| compound | symmetry | system | functional | remark | result |
|---|---|---|---|---|---|
| MgTiRhTl | #216 | - | r²SCAN | doubtful | harmonic mean of the directional hole effective masses 0.799 m_e |
| CaMn2P2 | P-3m1 | -0.75% uniaxial strain along [0001] | TPSS | doubtful | E_strained − E_unstrained 0.489 meV/atom; uniaxial tensile stress (negative in compression) -1.124 GPa |
| HfInZn | #129 | - | vdW-DF-cx | - | average DOS within approximately ±0.2 eV of the Fermi level 0.552 states/eV per atom |
| MgZnS2 | #115 | +2% biaxial strain in the (001) plane | HSE | - | calculated bandgap 3.54 eV |